When MoBr3 (Pm-3m) is calculated with DFT (LDA) (remark: not the ground state; doubtful), the magnetic moment per atom is 0.00 μ_B/atom.

We ran hybrid DFT (HSE06) on SrCuO2 (Cmcm) (-2% uniaxial strain along [010]) and found that its magnetic moment per atom is 0.25 μ_B/atom.

We ran MS1 on monoclinic americium disulfide (P21/m, monoclinic) (remark: not the ground state) and found that its magnetic moment per atom is 0.00 μ_B/atom.

We ran DFT (LDA) on triclinic NiTa2Cl12 (P-1, triclinic) (-1.2% [100] uniaxial strain) and found that its magnetic moment per atom is 0.13 μ_B/atom.

When Y2Mn3CoGa4 (P-4m2) (on the lattice of Y2Mn3CoSi4) is calculated with DFT (r2SCAN), the magnetic moment per atom is 0.86 μ_B/atom.

We ran DFT-PBEsol on rhombohedral BaSc2FeO6 (R-3, rhombohedral) ([0001]–[1-100] shear strain: +0.75%) and found that its magnetic moment per atom is 0.20 μ_B/atom.

When tetragonal Pt5Mn (P4/mmm, tetragonal) is calculated with hybrid DFT (HSE06) (remark: not the ground state), the magnetic moment per atom is 0.53 μ_B/atom.

When Co4Mn3Fe (Im-3m) is calculated with DFT (r2SCAN), the magnetic moment per atom is 2.15 μ_B/atom.

When cubic MgVF6 (Fm-3m, cubic) is calculated with DFT-PBEsol, the magnetic moment per atom is 0.12 μ_B/atom.

We ran N12 on tetragonal VRhAu (I4mm, tetragonal) (same cell size and shape as NbRhAu) and found that its magnetic moment per atom is 0.04 μ_B/atom.

When trigonal K2BaMnV2O8 (P-3m1, trigonal) (-2% (11-20) biaxial strain) is calculated with PBEsol+U, the magnetic moment per atom is 0.36 μ_B/atom.

When PdCrSe4 (P2/m) (spins ferromagnetic) is calculated with mBEEF, the magnetic moment per atom is 0.43 μ_B/atom.

We ran DFT (LDA) on tetragonal FeRh4AgGa2 (P4/mmm, tetragonal) and found that its magnetic moment per atom is 0.55 μ_B/atom.

We ran MS-B86bl on hexagonal ZnNi5 (P6/mmm, hexagonal) and found that its magnetic moment per atom is 0.45 μ_B/atom.

When orthorhombic GdScCu4 (Pmna, orthorhombic) is calculated with HSE12s, the magnetic moment per atom is 1.26 μ_B/atom.

We ran DFT (LDA) on cubic NiTaF6 (Fm-3m, cubic) and found that its magnetic moment per atom is 0.12 μ_B/atom.

When FeCo3Si2 (C2/m) is calculated with DFT (LDA), the magnetic moment per atom is 0.60 μ_B/atom.

We ran hybrid DFT (HSE06) on orthorhombic MnFe3Ni8 (Fmmm, orthorhombic) ([001]–[010] shear strain: +3%) and found that its magnetic moment per atom is 1.60 μ_B/atom.

We ran M06-SX on monoclinic TiTaO4 (P21/c, monoclinic) and found that its magnetic moment per atom is 0.17 μ_B/atom.

We ran PBEsol+SOC on tetragonal Hf3VNi4 (P4/mmm, tetragonal) and found that its magnetic moment per atom is 0.21 μ_B/atom.

We ran DFT (r2SCAN) on orthorhombic CsKMoOF5 (Imm2, orthorhombic) (+2% (010) biaxial strain, out-of-plane dimension fixed) and found that its magnetic moment per atom is 0.11 μ_B/atom.

We ran r2SCAN+rVV10 on tetragonal Fe3MnNi12 (P4/mmm, tetragonal) and found that its magnetic moment per atom is 1.35 μ_B/atom.

We ran PBEsol+SOC on trigonal RaMnTeO6 (P312, trigonal) and found that its magnetic moment per atom is 0.33 μ_B/atom.

When HfMnPd6 (P4/mmm) is calculated with HSE12s, the magnetic moment per atom is 0.60 μ_B/atom.

When trigonal RuAgCo (P3m1, trigonal) is calculated with DFT-PBEsol (remark: doubtful), the magnetic moment per atom is 0.49 μ_B/atom.

We ran DFT (r2SCAN) on Mg2MnTeO6 (P1) (spins up-up-down) and found that its magnetic moment per atom is 0.17 μ_B/atom.

We ran r2SCAN+SOC on tetragonal FeIr6Cu (P4/mmm, tetragonal) and found that its magnetic moment per atom is 0.56 μ_B/atom.

We ran revTPSS on cubic IrCo (Pm-3m, cubic) (remark: not the ground state) and found that its magnetic moment per atom is 1.47 μ_B/atom.

When hexagonal thallium cobalt trichloride (P63/mmc, hexagonal) (parallel spins) is calculated with hybrid DFT (HSE06), the magnetic moment per atom is 0.60 μ_B/atom.

We ran hybrid DFT (HSE06) on tetragonal strontium iron niobate (I4/m, tetragonal) (remark: not the ground state; doubtful: the run may have ended in a false, metastable or unconverged electronic or spin state) and found that its magnetic moment per atom is 0.10 μ_B/atom.

When tetragonal RhAg3Pd2 (P4/mmm, tetragonal) is calculated with DFT (r2SCAN), the magnetic moment per atom is 0.17 μ_B/atom.

We ran DFT (LDA) on cubic Ni2AuSn (F-43m, cubic) (same cell size and shape as Ni2CuSn) and found that its magnetic moment per atom is 0.00 μ_B/atom.